1. La₂Cs₂SeSTe₂ (Pm, monoclinic): PET-OMAD-S (machine-learned potential) alloy formation enthalpy from the R3m parent compounds LaCsSeTe and LaCsSTe 0.716 meV/atom
2. RhSn4 (I41/acd), (001) surface, 11.6 Å film: HISS calculated energy band gap 0.00 eV
3. PdNi4S8 (F-43m), (001) surface, 4.7 Å film: hybrid DFT (HSE06) EA 5.35 eV
4. MgAgCl3 (P21/m), (001) surface, 17.7 Å film: HISS calculated energy band gap 4.66 eV
5. ScCuOS (P4/nmm), (101) surface, 13.2 Å film: sX-LDA (remark: doubtful: the cells may differ in a second way, such as a distortion that only some of them made, so their differences needn't come from the stated change) valence band maximum below the vacuum level 5.47 eV
6. tetragonal trizinc diphosphide, Cd incorporated on the Zn sublattice (site 2 of 3), 1-in-24 replacement: CAM-B3LYP+SOC (remark: doubtful: the cell isn't fully relaxed) calculated widest band gap in the vicinity of the Fermi level 3.684 eV, calculated energy of the lowest unoccupied state relative to the highest occupied state 3.684 eV [lab value: undoped Zn3P2 (tetragonal, P42/nmc): band gap = 1.5 eV (direct)]
7. tantalum mononitride (I4₁md, tetragonal): DFT (r2SCAN) a-axis lattice constant 2.901 Å, unit cell dimension c 10.24 Å
8. BaCaSn, (001) slab, approx. thickness 10 Å, Sr instead of the outermost Ba: DFT-PBEsol valence band maximum below the vacuum level 2.73 eV
9. BaRh2Ge2 (I4/mmm): BEEF-vdW electronic DOS in a window of about ±0.4 eV centered on the Fermi energy 0.384 states/eV per atom
10. half-Heusler TiPtGe: PBEsol+DMFT largest long-lived d-shell local moment in the paramagnetic state 0.000 μ_B, largest instantaneous d-shell moment m_inst 1.557 μ_B
11. Al₆AsSb₅ (C2, monoclinic), (100) face, thickness t = 19.3 Å: TPSS calculated energy band gap 0.72 eV
12. WMo₂Cr (F4̄3m, cubic), (110) face, thickness t = 4.3 Å: PBEsol+SOC (remark: doubtful: it includes the strain energy of another functional's geometry) surface formation energy 3.17 J m⁻²
13. calcium metaniobate (C2/m, monoclinic), (010) face, thickness t = 5.7 Å: HSE12s calculated energy band gap 5.24 eV
14. ScCu₅ (F4̄3m, cubic), neutral Cu vacancy (16-fold site), supercell of 48 atoms: vdW-DF3-opt1 (remark: doubtful: a label or description may not fit the structure that was computed) electronic DOS in a window of about ±0.4 eV centered on the Fermi energy 0.516 states/eV per atom
15. Bi₂OSF₂ (Pmc2₁, orthorhombic), (110) face, thickness t = 10.3 Å: DFT (LDA) (remark: doubtful: it includes the strain energy of another functional's geometry) surface formation energy 0.55 J m⁻²
16. Rh5Al (P4/mmm), (101) surface, 10.6 Å film: PET-OMat-S (machine-learned potential) surface formation energy 2.08 J m⁻²
17. Cd₂Zn₃S₂Se₃ (R3m, rhombohedral), (112̄0) face, thickness t = 6.0 Å: DFT-PBEsol valence band maximum below the vacuum level 5.75 eV
18. ordered Y₃In₀.₇₅Al₀.₂₅ (P4/mmm, tetragonal), Zn incorporated on the In sublattice (site 2 of 2), 1-in-6 replacement: DFT-PBEsol ΔE_sub 1.16 eV
19. Ca₂AgGa₃Al₄ (P4̄m2, tetragonal): DFT (r2SCAN) electronic DOS in a window of about ±0.4 eV centered on the Fermi energy 0.254 states/eV per atom
20. Ba₄Mg₂RhCu (P6̄m2, hexagonal), Au incorporated on the Cu sublattice, 1-in-4 replacement: DFT (r2SCAN) electronic DOS in a window of about ±0.4 eV centered on the Fermi energy 0.828 states/eV per atom
21. MnAu2Ag (I-4m2), Ni substituting for Ag, 1 in 9: DFT (r2SCAN) electronic DOS in a window of about ±0.4 eV centered on the Fermi energy 0.334 states/eV per atom, spin polarisation of the electronic states near the Fermi level -20.91 %, total spin magnetic moment of the cell 40.48 μ_B, maximum atom-resolved spin moment 4.391 μ_B
22. Ba₂Pt (R3̄m, rhombohedral): hybrid DFT (HSE06) electronic DOS in a window of about ±0.2 eV centered on the Fermi energy 0.449 states/eV per atom, mean Fermi velocity ⟨v_F⟩ 4.953 10⁵ m/s
23. Rb₅NaO₂Te (P4/mmm, tetragonal), neutral Te antisite on the Na site, vs. pure elements, 36 atoms/cell: DFT (r2SCAN) energy of formation -0.49 eV
24. InGa₆P₃As₄ (R3m, rhombohedral), neutral P antisite on the Ga site (site 4 of 6), supercell of 42 atoms: DFT-PBEsol (remark: doubtful: it relaxed to a cell whose proportions differ from the given one's by over 8%) total spin magnetic moment of the cell 0.198 μ_B, maximum atom-resolved spin moment 0.024 μ_B